According to r2SCAN, an aluminum dopant on a gallium site (Al_Ga) (site 2 of 5) in As4Ga5Sb (Cm) (1/15 substitution) has a unit-cell parameter a of 7.054 angstrom, a unit-cell edge length b of 4.077 angstrom, a lattice constant c of 16.80 angstrom, an avg. dopant–NN distance (4 neighbors) of 2.473 angstrom and a ΔV_atom/V_atom of -0.123 %.
According to r²SCAN+SOC, V substituting for Nb in Nb4BSi (P4/mcc) (1 in 16) (remark: doubtful: the cells may differ in a second way, such as a distortion that only some of them made, so their differences needn't come from the stated change) has a density of states within about 0.4 eV of the Fermi energy of 0.489 states/eV per atom.
According to MACE-MPA-0 (machine-learned potential), Al2AsP (P4/mmm) has a mean atomic volume of 17.2 Å³ per atom.
At the PET-OMat-S (machine-learned potential) level, Fe3Al4 (C2/m) shows an isotropic shear modulus μ (Hill approximation) of 69.58 GPa, a Hill Young's modulus E_H of 176.4 GPa and a ν_H of 0.268.
At the PBEsol level, an antimony dopant on a chromium site (Sb_Cr) (site 2 of 2) in Cr2MoO6V (R3) (1/8 substitution) shows a unit-cell parameter a of 4.839 angstrom, a lattice constant c of 14.62 angstrom, an avg. dopant–NN distance (6 neighbors) of 2.210 angstrom and a ΔV_atom/V_atom of 4.434 %.
According to PBEsol, a (001) film of Ti2NbGe6 (about 14 Å thick ({0001} on the underlying hexagonal axes)) has a density of states within about 0.2 eV of the Fermi energy of 0.704 states/eV per atom.
According to PBEsol, B2 AuTm(110) (7.5 Å thin film) has a calculated band-gap energy of 0.00 eV.
According to SevenNet-l3i5 (machine-learned potential), the (101) surface of Ca3Y (P4/nmm) (11.1 Å film) has a γ_surf of 0.36 J m⁻².